Computed values

Crystal	Space group	Method	Remark	Mixing energy relative to Sr2ZrO4 and Ba2ZrO4 in the I4/mmm structure [meV per atom]
BaSrZrO4	Cmcm	PBE	doubtful: it includes the strain energy of another functional's geometry	11.57